DFT results

Formula & System & Method & Remark & Result \\
\hline
bare Ru(0001) & reaction C4H11O3Si* + H2O → Si(nBu)(OH)3 + OH* at a full inhibitor layer of butyltrihydroxysilane (bound by Si(nBu)(OH)3 → SiC4H11O3* + ½ H2; 5.1 per nm²), 1.57 nm² cell & r2SCAN+rVV10 & - & lower bound on the imaginary frequency of the transition state 748 cm⁻¹; zero-point energy correction to the transition-state energy relative to the separated reactants -0.03 eV \\
NH$_{2}$/OH/NH-terminated amorphous Si$_{2}$N$_{2}$O (1.7, 3.4 and 3.4 groups/nm², respectively) & reaction O-H* + Hf(NMe2)4 → O-Hf(NMe2)3* + HNMe2 (Hf(NMe2)4 = tetrakis(dimethylamido)hafnium) at a full inhibitor layer of (dimethylamino)trimethylsilane (bound by SiMe3(NMe2) + H* → SiC3H9* + C2H7N; 2.5 per nm²), lateral cell area 1.18 nm², under 10 Pa of gas & transition-state theory on HSE06-D3(BJ)//r2SCAN+rVV10 & not checked against measurements; from a constrained structure, not a true saddle; its edge-sharing tetrahedra may be unusually reactive; one patch of a glass that a learned potential made; the final products' energy is unknown; the slab has a lower form; with estimated vibrations & lg(r$_{net}$ / s⁻¹) per site, competing pathways excluded, T = 150 °C -52.6; lg(r$_{net}$ / s⁻¹) per site, competing pathways excluded, T = 250 °C -44.3; lg(r$_{net}$ / s⁻¹) per site, competing pathways excluded, T = 350 °C -38.7 \\
amorphous Ta$_{2}$O$_{5}$ with 4.7 OH per nm², functionalized through O-H* + Ru(cymene)(chd) → O-Ru(cymene)(chd·H)*, chd = cyclohexadiene & H2 adsorbed, lateral cell area 1.27 nm², under 10 Pa of gas & transition-state theory on HSE06-D3(BJ)//r2SCAN+rVV10 & not checked against measurements; one patch of a glass that a learned potential made; the slab has a lower form & log₁₀ of the equilibrium fractional surface coverage of the undissociated molecule at 250 °C, reactions excluded -7.7 \\
non-crystalline HfO$_{2}$ with 6.7 surface OH groups per square nanometer & reaction O-H* + HfCp(OMe)3 → O-Hf(OMe)3* + CpH (HfCp(OMe)3 = (cyclopentadienyl)trimethoxohafnium) at a full inhibitor layer of acetic acid (bound by AcOH + OH* → C2H3O2* + H2O; 6.7 per nm²), less one molecule per cell,, 1.19 nm² periodic slab model & optB88-vdW//r2SCAN+rVV10 & not checked against measurements; a surface atom is drawn up, over an unknown barrier; an unconfirmed saddle; one patch of a glass that a learned potential made & transition-state energy relative to the separated reactants 0.43 eV; reaction barrier from the adsorbed state 1.41 eV; ΔE‡ shift of the TS level by the inhibitor (inhibited − uninhibited, best site on each) 2.07 eV \\